* WMoO6 in P4mm: DFT (PBE) (remark: doubtful: the gap is so narrow that the bands may be inverted) harmonic mean of the directional hole effective masses 1.675 m₀
* Sb6C5O5 in Cm: DFT (LDA) (remark: doubtful) harmonic mean of the directional hole effective masses 0.857 m₀
* MnZnO3 in R32, -3% biaxial strain in the (0001) plane: DFT (PBEsol) (remark: doubtful) harmonic mean of the directional hole effective masses 3.179 m₀, E_strain 19.30 meV/atom
* AlNbO4 in P21/c, at 3 GPa: DFT (PBEsol) harmonic mean of the directional hole effective masses 1.603 m₀